Co2Ga2Ge (space group P-3m1, #164), partner: Pt(111); r²SCAN; work of adhesion at the interface with Pt(111) calculated with the r2SCAN functional 3.32 J/m²; r2SCAN wetting ratio with Pt(111) 0.97; specific interfacial energy in contact with platinum (111) using the r2SCAN functional -0.14 J/m²